crystal	symmetry	system	method	mean density of states in a window of roughly ±0.2 eV centred on EF [states/eV per atom]
orthorhombic TaB (tantalum monoboride)	Cmcm, orthorhombic	(001) surface plane, thickness t = 9.4 Å	DFT-PBEsol	0.281
orthorhombic YLaTe6	Amm2, orthorhombic	-	DFT-PBE	0.256